First-principles data

Calculations on Li2 Na1 S7 Se2 (space group #44) with DFT-HSE06 yield a calculated band gap of 0.00 eV.
Calculations on O3 S1 (space group #14) (+2% (010) biaxial strain) with evGW@r2SCAN yield a calculated band gap of 10.39 eV.
With DFT-HSE06, we obtain for CoPtGe2Si2 (space group R-3m) (on the lattice of CoNiGe2Si2) a calculated band gap of 0.00 eV.
Calculations on Ge1 S2 (space group #141) with HISS yield a calculated band gap of 2.12 eV. In the lab, Ge1 S2 (phase not stated) shows a band gap of 3.4 eV.
With DFT-HSE06, we obtain for Cd1 La2 Si1 (space group #47) a calculated band gap of 0.00 eV.
With rev-vdW-DF2, we obtain for Bi1 Sb1 Sn1 Te4 (space group #160) a calculated band gap of 0.21 eV.
Calculations on C3 Si2 Ta1 (space group #156) (uniaxial strain ε = +2% along [0001]) with LDA+SOC yield a calculated band gap of 0.00 eV.
Calculations on AlCoCuNi (space group Pmmm) with DFT-HSE06 yield a calculated band gap of 0.00 eV.